Computed values

* Sc2Te, (100) film, about 8 Å thick, with In for the outermost Sc: DFT-PBEsol workfunction 4.07 eV
* Sr4IrPd(001) slab (space group C2/c), 9.6 Å thick film: DFT-PBEsol surface energy σ 0.53 J/m2
* ZrAlNb2C3 (space group Cm): DFT-r2SCAN B0 192 GPa
* Ta2PtPd4 (space group C2/m): DFT-HSE06 computed bandgap 0.00 eV
* CeScSb(001) slab (space group I4/mmm), 8.1 Å thick film: DFT-r2SCAN electronic DOS in a window of about ±0.2 eV centered on the Fermi energy 1.400 states/eV per atom, near-EF spin polarization 82.87 %, max. atomic spin moment ms 1.393 μB
* LiLa2SbO6(010) slab (space group P21/c), 8.6 Å thick film: DFT-r2SCAN surface energy σ 1.24 J/m2
* TiS2 (titanium disulfide) (space group I4/m), neutral S vacancy (site 2 of 2), 36-atom supercell: DFT-r2SCAN mean radial displacement of the defect's first coordination shell (positive outward) 0.329 angstrom, maximum change in position of a host atom 0.432 angstrom
* MoPt12In3 (space group P4/mmm), neutral In vacancy (site 2 of 2), 32-atom supercell: DFT-PBEsol electronic DOS in a window of about ±0.4 eV centered on the Fermi energy 0.721 states/eV per atom